Computed values

CaSrNI in P63mc was studied in evGW0@r2SCAN, where its calculated Eg equals 3.28 eV.
CuCsClI in Cmcm was studied in r2SCAN, where its calculated Eg equals 2.29 eV.
Within optB86b-vdW, Ge5Si3 in R3m (uniaxially strained by +2.4% along [11-20], zero transverse strain) is found to have a calculated Eg of 0.35 eV.
Zr2Ir in I4/mmm was studied in HSE06, where its calculated Eg equals 0.00 eV. Measurements on Zr2Ir (I4/mcm) find a band gap of 0 eV (a metal, no gap).
Within HSE03, MoTiCN in I-4m2 (lattice parameters set to TiNbCN values) is found to have a calculated Eg of 0.00 eV.
Within HSE06+D3(BJ), Au2P2Se3S in P1 (remark: doubtful) is found to have a calculated Eg of 0.27 eV.
Within DD-r2SCANH, normal spinel Al2MgO4 is found to have a calculated Eg of 9.15 eV.
Within HSE06, ZnAl2O4 spinel in Fd-3m (-1.5% uniaxial strain along [111]) is found to have a calculated Eg of 5.96 eV.
Within WC, InZnAuHf in F-43m is found to have a calculated Eg of 0.00 eV.
fluorite-type CoSi2 (sheared by +4.5% between the [110] and [001] axes) was studied in AM05, where its calculated Eg equals 0.00 eV.
Within MS2, NaKS in P63/mmc is found to have a calculated Eg of 2.83 eV.
Within DD-RSH-CAM, Ga3Al2P5 in Imm2 (on the lattice of Ga3Al2As5) is found to have a calculated Eg of 2.27 eV.
GaAsO4 in C2221 was studied in r2SCAN, where its calculated Eg equals 4.02 eV.
cinnabar (HgS) in P3221 (-4.5% biaxial strain parallel to (10-10)) was studied in HSE06+D3(BJ), where its calculated Eg equals 1.99 eV. In experiments on unstrained HgS (cinnabar (alpha), P3121), the band gap is 2.1 eV (direct).
Within r2SCAN, Si2C in I-4m2 (lattice parameters set to Ge2C values) is found to have a calculated Eg of 0.36 eV.
Within evGW0@r2SCAN, Ag2GeS2Te in Cmc21 is found to have a calculated Eg of 1.43 eV.
Within r2SCAN+SOC, Hg3Mg2Se3Te2 in R3m (-1.5% biaxial strain parallel to (0001)) is found to have a calculated Eg of 0.00 eV.
Within r2SCAN, In3MgBa2 in Cm is found to have a calculated Eg of 0.00 eV.
Within r2SCANh, Cd2SSe in Pmn21 is found to have a calculated Eg of 1.75 eV.
HfSn4S6Se4 in P3m1 (+1.5% biaxial strain in the (0001) plane, other dimensions held) was studied in SOGGA, where its calculated Eg equals 0.36 eV.
Within HISS, Nb2ZrTe6 in P-31m (lattice parameters set to ZrTi2Te6 values) is found to have a calculated Eg of 0.00 eV.
SnZnCu2S4 in I-42m was studied in PBEsol (remark: doubtful: the gap is so narrow that the bands may be crossed or inverted), where its calculated Eg equals 0.02 eV.
Tl3TeBr in C2/m (+1.5% biaxial strain parallel to (100)) was studied in HSE06, where its calculated Eg equals 0.96 eV.
Within LC-ωPBE, Ti2PbCaO6 in Amm2 is found to have a calculated Eg of 8.70 eV.